Calculated properties

rVV10 predicts that RuHfI2Br4 (space group C2/m, no. 12) (remark: doubtful) has an average electron effective mass of 0.67 mₑ.
vdW-DF2 predicts that CdZnSr4As4 (space group Cm, no. 8) (remark: doubtful: the gap is so narrow that the bands may be inverted) has an average electron effective mass of 0.06 mₑ.